Calculated properties

PBEsol gives V6PN2 (P-31m) (P-31m order with 33% unlike pairs) (remark: doubtful: it includes the strain energy of another functional's geometry) an energy relative to the P312 order of -22.84 meV/atom. PBEsol predicts that KPtS6I (P-31c) has an energy relative to the P312 order of 0.111 meV/atom.